DFT results

| Formula | Case | Functional | Remark | Result |
|---|---|---|---|---|
| freestanding ZrO2 membrane with (112) faces and 8 cation layers, derived from the tetragonal P42/nmc polymorph | Miller indices referred to a 3.6 × 3.6 × 5.2 Å cell, NH substituted for O, 1 per 37 Å² surface cell on each side | HSE06 on r²SCAN+rVV10 geometries | this method missed its lab check; it may have no barrier to the lower form; sensitive to the arrangement of H; only metastable; the k-mesh can miss a band edge | ionisation energy (from the bulk band edge, mean of both faces) 7.82 eV |
| a free-standing (100) film of 7 cation layers cut from tetragonal (P42/nmc) HfO2 | indexed on a 3.6 × 3.6 × 5.2 Å cell, bare | r²SCAN+rVV10 | the same calculation in HSE06 missed its lab check; the k-mesh can miss a band edge | ionisation energy (from the bulk band edge, mean of both faces) 6.19 eV |
| freestanding Hf0.5Zr0.5O2 membrane with (110) faces and 6 cation layers, derived from the tetragonal P42/nmc polymorph | hkl relative to a 3.6 Å × 3.6 Å × 5.2 Å cell, alternating Hf and Zr cation planes, each surface covered with 1 H2O per 26 Å² cell | one-shot HSE06 on r²SCAN+rVV10 orbitals and geometries | not checked against measurements; it may have no barrier to the lower form; sensitive to the arrangement of H; only metastable; the k-mesh can miss a band edge | ionisation energy (mean of both faces) 7.54 eV; electron affinity (mean of both faces) 2.09 eV; calculated band gap (counting any surface states) 5.45 eV |